compound, case, theory, remark, core-level Si 2p3/2 binding-energy shift (relative to Si bonded to H and 3 N in gaseous SiH(NMe2)3) [eV], initial-state part of the Si 2p3/2 shift (relative to Si bonded to H and 3 N in gaseous SiH(NMe2)3) [eV], final-state (screening) part of the Si 2p3/2 shift (relative to Si bonded to H and 3 N in gaseous SiH(NMe2)3) [eV]
amorphous SiO₂ surface at a coverage of 4.1 OH per nm², "Si atom (in C2H7NSi; bonded to H and N, and to 2 O of the surface) of the adsorbed product of the step O-H* + O-SiH(NMe2)2* → (O)2SiH(NMe2)* + HNMe2 (earlier: SiH(NMe2)3 binds at O-H and loses NMe2 as HNMe2), surface coverage 0.69 nm⁻²", r2SCAN ΔSCF on r2SCAN+rVV10 geometries, "not checked against measurements; one small patch, and a learned potential made the glass; the surface is metastable, as it has a lower form; the product may have lower forms", 1.63, 1.98, -0.35